DFT (r2SCAN) gives an O atom (bonded to 1 In, 1 Ga and 2 Zn at 1.83 to 2.53 Å) in a-In–Ga–Zn–O with cation ratio In:Ga:Zn = 1:3:6 (pristine, quenched model 5) (remark: such values missed their lab check; a learned potential made the glass) a C_Q (e²qQ/h) of ¹⁷O of 4.81 MHz and an asymmetry η<sub>Q</sub> of the quadrupole coupling tensor of 0.57.

r²SCAN with a full core hole gives an O atom (of a hydroxyl; neighbours In at 2.08 Å (which has 6 O), In at 2.29 Å (6 O), In at 2.51 Å (7 O); H at 0.982 Å; 0.98 Å from the defect) at interstitial H (charge +1; as a hydroxyl; nearest metals Zn at 2.5 Å, In at 2.5 Å, Ga at 2.7 Å, In at 2.7 Å and In at 2.9 Å) in a-In–Ga–Zn–O with cation ratio In:Ga:Zn = 2:1:1 (spectrum broadened by 1 eV, photon energies calibrated using the experimental ZnO peak) (remark: not checked against measurements; a learned potential made the glass; includes a lasting rearrangement of the glass) an O K-edge absorption cross section at the 1st of 2 peaks of 0.77 Mb and an O K-edge absorption cross section at the 2nd of 2 peaks of 1.20 Mb.